Simulation summary

- trigonal GeSnS2Te2 (P3m1, #156), in the unit cell of TiSnS2Te2: r2SCAN DOS within ~0.2 eV of EF 0.350 states/eV per atom
- trigonal TaMo3CN3 (P3m1, #156): PBEsol DOS within ~0.2 eV of EF 0.585 states/eV per atom
- A15 Cr3Si, under biaxial strain of -1.2% in the (001) plane: r2SCAN DOS within ~0.2 eV of EF 0.636 states/eV per atom, strain energy per atom 6.208 meV atom⁻¹, mean in-plane normal stress in the tension-positive convention -7.572 GPa
- hexagonal LaPdTe (P-6m2, #187): PBEsol DOS within ~0.2 eV of EF 0.785 states/eV per atom, ⟨vF⟩ 3.363 10⁵ m/s, G_VRH 42.99 GPa, Hill Young's modulus EH 111.1 GPa, stiffness matrix element C11 171.6 GPa, stiffness matrix element C12 91.29 GPa
- tetragonal YZrPt (P4/nmm, #129): LDA DOS within ~0.2 eV of EF 0.885 states/eV per atom
- SrTaN2 (R-3m), on the lattice of CaTaN2: WC DOS within ~0.2 eV of EF 0.319 states/eV per atom, ⟨vF⟩ 6.075 10⁵ m/s
- hexagonal CaNi3Al2 (P6/mmm, #191), at 2 GPa: HSE06 (remark: doubtful) DOS within ~0.2 eV of EF 0.232 states/eV per atom
- monoclinic LaGaAl (C2/m, #12): r²SCAN+D4+SOC DOS within ~0.2 eV of EF 0.415 states/eV per atom
- ThCr2Si2-type SrCo2Si2 (I4/mmm), -1% biaxial strain in the (001) plane: r2SCAN DOS within ~0.2 eV of EF 0.307 states/eV per atom, strain energy per atom 2.313 meV atom⁻¹, mean in-plane normal stress in the tension-positive convention -2.164 GPa
- trigonal LiZrSe2 (P-3m1, #164), under uniaxial strain of +1.5% in the [0001] direction, other dimensions fixed: PBEsol DOS within ~0.2 eV of EF 0.392 states/eV per atom, ⟨vF⟩ 5.339 10⁵ m/s, strain energy per atom 1.211 meV atom⁻¹, uniaxial stress (+ tensile, − compressive) 1.330 GPa
- tetragonal Au2NiIn (I4/mmm, #139), in the unit cell of Au2AgIn: AM05 DOS within ~0.2 eV of EF 0.588 states/eV per atom, ⟨vF⟩ 6.706 10⁵ m/s, largest single-site spin moment (m_max) 0.000 μB
- tetragonal CaAuPdGe2 (I-4m2, #119): r2SCAN DOS within ~0.2 eV of EF 0.418 states/eV per atom
- trigonal Mn6N (P-31m, #162), under biaxial strain of -0.8% in the (0001) plane: r²SCAN+rVV10 DOS within ~0.2 eV of EF 0.994 states/eV per atom, strain energy per atom 2.134 meV atom⁻¹, mean in-plane normal stress in the tension-positive convention -4.496 GPa
- D022 VPt3 (I4/mmm, #139), under biaxial strain of +3% in the (100) plane: LDA+SOC DOS within ~0.2 eV of EF 1.012 states/eV per atom, largest single-site spin moment (m_max) 0.397 μB, largest single-atom μ_orb (magnitude) 0.042 μB [lab value: unstrained VPt3 (phase not stated): ordered moment 1 μB (for V, 1.7 K, atomically ordered)]
- HfCuIn (P63mc): optB88-vdW DOS within ~0.2 eV of EF 0.271 states/eV per atom
- cubic Ba3GaO (Pm-3m, #221): LDA DOS within ~0.2 eV of EF 0.932 states/eV per atom, G_VRH 19.36 GPa, Hill Young's modulus EH 50.18 GPa, stiffness matrix element C11 72.71 GPa, stiffness matrix element C12 25.09 GPa, stiffness matrix element C44 16.86 GPa